Formula; Space group; System; Method; Result
In6PtSr; No. 123; -; MACE-MPA-0 (machine-learned potential); "shear modulus (Hill average) 17.79 GPa; Young's modulus (Hill average) 47.46 GPa; elastic constant C11 72.73 GPa; elastic constant C12 31.71 GPa; elastic constant C13 37.86 GPa; elastic constant C33 67.08 GPa"
GaFeMo; No. 107; -; PET-OMat-S (machine-learned potential); "shear modulus (Hill average) 90.71 GPa; Young's modulus (Hill average) 233.4 GPa; elastic constant C11 287.7 GPa; elastic constant C12 116.3 GPa; elastic constant C13 146.9 GPa; elastic constant C33 245.0 GPa"
Al4CoTa2; No. 8; -; PET-OMat-S (machine-learned potential); "shear modulus (Hill average) 52.03 GPa; Young's modulus (Hill average) 137.9 GPa; Poisson's ratio (Hill average) 0.326; longitudinal speed of sound in a polycrystal 4.973 km/s; transverse speed of sound in a polycrystal 2.530 km/s; elastic Debye temperature 339.0 K"
HfZr2Pt2NiAl3; Cm; -; SevenNet-l3i5 (machine-learned potential); "shear modulus (Hill average) 22.28 GPa; Young's modulus (Hill average) 63.58 GPa; highest zone-centre vibration of the computed cell 309.4 cm⁻¹; Poisson's ratio (Hill average) 0.427; longitudinal speed of sound in a polycrystal 4.279 km/s; transverse speed of sound in a polycrystal 1.529 km/s"
Pd7LuCa2P3; No. 119; -; MACE-MPA-0 (machine-learned potential); "shear modulus (Hill average) 32.05 GPa; Young's modulus (Hill average) 87.04 GPa; elastic constant C11 143.6 GPa; elastic constant C12 74.96 GPa; elastic constant C13 79.06 GPa; elastic constant C33 167.7 GPa"
NbBaB4; No. 191; with the lattice vectors of CaNbB4; PET-OMat-S (machine-learned potential); "shear modulus (Hill average) 165.7 GPa; Young's modulus (Hill average) 407.2 GPa; elastic constant C11 434.8 GPa; elastic constant C12 118.7 GPa; elastic constant C13 154.7 GPa; elastic constant C33 548.2 GPa"
AlGaSc2N4; No. 8; -; PET-OMAD-S+D3(BJ) (machine-learned potential); "shear modulus (Hill average) 147.4 GPa; Young's modulus (Hill average) 362.8 GPa; Poisson's ratio (Hill average) 0.231; longitudinal speed of sound in a polycrystal 9.076 km/s; transverse speed of sound in a polycrystal 5.368 km/s; elastic Debye temperature 825.9 K"
InCoPd2; No. 123; -; MACE-MPA-0 (machine-learned potential); "shear modulus (Hill average) 53.99 GPa; Young's modulus (Hill average) 142.6 GPa; elastic constant C11 177.5 GPa; elastic constant C12 102.2 GPa; elastic constant C13 113.7 GPa; elastic constant C33 176.8 GPa"
Ni2MoW; No. 123; -; SevenNet-l3i5 (machine-learned potential); "shear modulus (Hill average) 67.24 GPa; Young's modulus (Hill average) 185.5 GPa; elastic constant C11 383.9 GPa; elastic constant C12 257.3 GPa; elastic constant C13 205.4 GPa; elastic constant C33 272.8 GPa"
BiLa6SbO6; No. 8; -; MACE-MPA-0 (machine-learned potential); "shear modulus (Hill average) 28.48 GPa; Young's modulus (Hill average) 75.87 GPa; Poisson's ratio (Hill average) 0.332; longitudinal speed of sound in a polycrystal 4.120 km/s; transverse speed of sound in a polycrystal 2.066 km/s; elastic Debye temperature 244.7 K"
Sn3GeSi2; C222; -; GFN1-xTB (tight binding); "shear modulus (Hill average) 21.00 GPa; Young's modulus (Hill average) 56.87 GPa; highest zone-centre vibration of the computed cell 348.8 cm⁻¹; energy relative to the I-4m2 order -11.31 meV/atom; Poisson's ratio (Hill average) 0.354; Vickers hardness (empirical estimate) 3.171 GPa"
Sn2Cu3Ag3; No. 47; -; PET-OMat-S (machine-learned potential); "shear modulus (Hill average) 19.25 GPa; Young's modulus (Hill average) 53.75 GPa; Poisson's ratio (Hill average) 0.396; longitudinal speed of sound in a polycrystal 3.494 km/s; transverse speed of sound in a polycrystal 1.451 km/s; elastic Debye temperature 189.8 K"